KCN (Pmmn), electrons by r2SCAN with spin–orbit coupling -> Seebeck coefficient at 600 K and a carrier concentration of 1e+18 cm⁻³ -661 μV/K, Seebeck coefficient at 600 K and a carrier concentration of 1e+19 cm⁻³ -463 μV/K, Seebeck coefficient at 600 K and a carrier concentration of 1e+20 cm⁻³ -272 μV/K, Seebeck coefficient at 600 K and a carrier concentration of 1e+21 cm⁻³ -127 μV/K
orthorhombic rubidium vanadium oxide (RbVO$_{3}$) (No. 57), mobile holes (h⁺) by r2SCAN with spin–orbit coupling (remark: The holes are so heavy that they may hop rather than move in bands, which the calculation assumes) -> Seebeck coefficient at 600 K and a carrier concentration of 1e+18 cm⁻³ 850 μV/K, Seebeck coefficient at 600 K and a carrier concentration of 1e+19 cm⁻³ 652 μV/K, Seebeck coefficient at 600 K and a carrier concentration of 1e+20 cm⁻³ 453 μV/K, Seebeck coefficient at 600 K and a carrier concentration of 1e+21 cm⁻³ 255 μV/K
SnGe3S4 (Pm), holes by r2SCAN with spin–orbit coupling (remark: The undoped crystal's own electrons and holes change the coefficient by 10 μV/K or more up to 10¹⁸ per cm³ at 900 K, and the second set's often at heavier doping and lower temperature too. Those values hang on the gap, and on giving electrons and holes the same relaxation time. r2SCAN usually makes a gap too narrow. HSE06 gives these bands a gap of 1.45 eV) -> Seebeck coefficient at 600 K and a carrier concentration of 1e+18 cm⁻³ 683 μV/K, Seebeck coefficient at 600 K and a carrier concentration of 1e+19 cm⁻³ 485 μV/K, Seebeck coefficient at 600 K and a carrier concentration of 1e+20 cm⁻³ 291 μV/K, Seebeck coefficient at 600 K and a carrier concentration of 1e+21 cm⁻³ 114 μV/K
orthorhombic tin oxide (SnO) (No. 57), mobile holes (h⁺) by r2SCAN with spin–orbit coupling -> Seebeck coefficient at 600 K and a carrier concentration of 1e+18 cm⁻³ 761 μV/K, Seebeck coefficient at 600 K and a carrier concentration of 1e+19 cm⁻³ 563 μV/K, Seebeck coefficient at 600 K and a carrier concentration of 1e+20 cm⁻³ 365 μV/K, Seebeck coefficient at 600 K and a carrier concentration of 1e+21 cm⁻³ 172 μV/K